Computed values

- bare TiN(100) slab, reaction C6H13S* + H2 → HexSH + H* at a full inhibitor layer of hexanethiol (bound by HexSH → C6H13S* + ½ H2; 5.6 per nm²), 1.78 nm² surface unit cell: RPBE//r²SCAN+rVV10 (remark: r2SCAN+rVV10 missed its lab check on layers' densities and losses; a higher saddle may lie on the way) TS energy relative to separated reactants 1.27 eV, max ΔE‡ from a minimum on the path 0.57 eV
- Mo(110) surface covered by half a monolayer of oxygen on triply coordinated sites in a (2×1) pattern, MoO2Cl2 adsorbed on a full inhibitor layer of butanethiol (bound by BuSH → C4H9S* + ½ H2; 5.0 per nm²), 1.82 nm² supercell, gas pressure 10 Pa: transition-state theory on rev-vdW-DF2//r²SCAN+rVV10 (remark: not checked against measurements; with estimated vibrations) log10 of the equilibrium fractional coverage of the molecular (non-dissociated) precursor state at 400 °C, ignoring its reactions -9.0